First-principles data

Formula & Symmetry & Method & Shear elastic modulus [GPa] & Young's modulus of elasticity [GPa] \\
\hline
YCu$_{2}$ & P6/mmm & PBE & 22 & 62 \\
Au$_{2}$Ga$_{2}$Bi & P$\bar{3}$m1 & r²SCAN & 10 & 30 \\
K$_{2}$Cd$_{2}$BP$_{3}$ & Cmcm & r²SCAN & 17 & 45 \\
ZrNiGa & P-62m & r²SCAN & 84 & 213 \\
VFeCo$_{2}$ & Fm$\bar{3}$m & r²SCAN & 125 & 312 \\
Sb$_{6}$O$_{13}$ & C2 & r²SCAN & 73 & 181 \\
KAlSi & P$\bar{3}$m1 & r²SCAN & 6 & 16 \\
TiP-type hafnium phosphide & - & r²SCAN & 90.4 & 227 \\